Computed values

Ge2Se5 (space group C2/c) / r²SCAN+rVV10 / density 4.50 g/cm³ / energy above competing phases 37 meV/atom / cohesive energy 3.31 eV/atom
Li2BaMn4N4 (space group I4/mmm) / r2SCAN / volume 12.2 Å³/atom
LiInSe2 (space group Pna21) / HSE06 / calculated least direct gap 2.66 eV; vs observed: band gap 2.86 eV (orthorhombic, direct)
Ta5Te (space group P4/mmm), spin polarisation off / r2SCAN / volume 25.1 Å³/atom
PrEuTiO4 (space group P4/nmm) / r²SCAN+U (remark: 4f moments left out; the magnetic order is undecided) / largest atomic moment 6.27 μB / magnetisation 0.62 T / size of the spin polarisation at Fermi level 54 % / lead of parallel spins over the best other order -1 meV per magnetic atom
Li3SrCuS3 (space group R3m) / r2SCAN / net magnetic moment 0.00 μB/atom
Ba(IO3)2 (space group P-3) / diffusion Monte Carlo on cohesion (with LDA's fixed nodes) / cohesive energy by diffusion Monte Carlo 3.38 eV per atom
Pr2MnCoC2 (space group P42/mcm) / r2SCAN / lead of the best altermagnetic order over the best other -75.6 meV per magnetic atom